DFT results

1. β-Ga2O3 in C2/m, C on O's site next to C on O's site: HSE06 (remark: C_O–C_O(+6) may not be converged; C_O–C_O(+4) may not be converged; the host may rearrange around C_O–C_O(+4); the host may rearrange around C_O–C_O(+6)) (+6/+4) transition level above the valence band 0.62 eV, (+6/+4) transition level below the conduction band 3.56 eV
2. monoclinic HfO2 in P21/c, Al on Hf's site next to In on Hf's site: HSE06 net spin magnetic moment ms at defect charge -2 0 μB
3. Co4SnS8 in F-43m, (100) surface, ending in 2 S over 2 Co: r2SCAN surface energy γ 0.36 J m-2
4. GaAlSb2 in P-4m2, No. 115, (112) surface, outermost layer GaAlSb2, subsurface GaAlSb2, from the bulk band edges: HSE06 electron affinity 3.91 eV